{"formula": "ZrO2/SiO2 on Si(001)", "case": "Si atom (bonded to 4 O at 1.61 to 1.65 Å; 2.5 Å into the amorphous SiO2 from the Si/SiO2 interface at the channel's lower face) in a stack", "xc": "HSE06 hybrid DFT", "remark": "one small model of the interface", "ground-state intrinsic atomic orbital (IAO) charge on the silicon atom [e]": 1.80}